First-principles data

Compound	Space group	Case	Functional	Remark	Result
monoclinic SrVO$_3$F	P2$_1$/m	-	r2SCAN	-	magnetic moment 0.00 μB per atom
Co3MnSe4	Cm	-	r2SCAN+rVV10	-	theoretical band gap 0.09 eV
(100) monoclinic CuFe$_2$GeC$_2$O$_4$F$_{12}$ surface	C2/c	-	r2SCAN+U+rVV10	-	ionization energy 8.84 eV
monoclinic Y$_2$CrO$_6$	Pc	-	r2SCAN	-	volume 13.0 Å³ per atom
Cu7Fe10TcO24	C2/m	-	r2SCAN	-	largest atomic moment 3.80 μB; magnetisation 0.00 T; lead of parallel spins over the best other order -172 meV per magnetic atom
tetragonal Mg$_3$TiSe$_5$	P$\bar{4}$m2	-	r2SCAN+rVV10	-	formation energy -1.23 eV per atom
orthorhombic BiSbSe3	Pnma	-	r2SCAN+rVV10	-	density 6.73 g/cm³; energy above competing phases 5 meV/atom; cohesive energy 3.05 eV/atom
monoclinic YRhB$_2$O$_6$	C2/c	-	r2SCAN	-	theoretical band gap 2.21 eV
monoclinic ordered Ge$_{0.5}$Si$_{0.5}$O$_2$	P2/c	-	G0W0 with spin-orbit coupling	-	theoretical band gap 6.48 eV
W5AuBi	I4/mmm	-	r2SCAN	-	volume 18.6 Å³ per atom
orthorhombic GaO	Pnnm	-	r2SCAN+rVV10	-	theoretical band gap 2.64 eV
BAsO3Se	P21	-	r2SCAN+rVV10	-	theoretical band gap 1.18 eV
triclinic Hf$_3$S$_5$	P$\bar{1}$	-	r2SCAN+rVV10	-	density 7.02 g/cm³; energy above competing phases -2 meV/atom; cohesive energy 6.23 eV/atom; states at Fermi level 0.32 per eV per atom
orthorhombic CuBi$_3$	Pnma	-	r2SCAN+rVV10	-	density 10.28 g/cm³; energy above competing phases 146 meV/atom; cohesive energy 2.80 eV/atom; states at Fermi level 0.38 per eV per atom
tetragonal Ta$_2$RhZn	P4mm	-	r2SCAN	-	magnetic moment 0.00 μB per atom
rhombohedral Gd$_3$In$_5$O$_{12}$	R$\bar{3}$	-	HSE06	-	theoretical band gap 3.32 eV
AlTaWO7	P63mc	-	r2SCAN+rVV10	-	theoretical least direct gap 3.96 eV
tetragonal Ta$_{12}$O$_{11}$	I4/mmm	plane: (0 0 1), along: 1 0 0	r2SCAN	-	ideal shear strength of the (001) planes along a 30.8 GPa; shear strain at the peak stress 26 %
tetragonal Ni$_4$Pd$_{13}$Sn$_3$	P4/mmm	-	r2SCAN	the magnetic order is undecided	largest atomic moment 1.07 μB; magnetisation 0.00 T; size of the spin polarisation at Fermi level 0.00 %; lead of parallel spins over the best other order -1 meV per magnetic atom
Al2RhO5	C2/c	-	r2SCAN	the magnetic order is undecided	magnetic moment 0.10 μB per atom
ScAl3N4	Cm	-	HSE06	-	theoretical least direct gap 5.09 eV
MoNi2Cu	P4/mmm	-	r2SCAN	-	density 9.65 g/cm³; energy above competing phases 63 meV/atom; cohesive energy 4.68 eV/atom; states at Fermi level 0.62 per eV per atom
orthorhombic Sr$_2$TiO$_3$	Immm	-	the RPA on formation and cohesion (on r2SCAN's orbitals)	from hcp Ti	formation energy by the RPA -2.92 eV per atom
orthorhombic Cu$_2$GeTe$_3$	Imm2	-	r2SCAN+rVV10	-	magnetic moment 0.00 μB per atom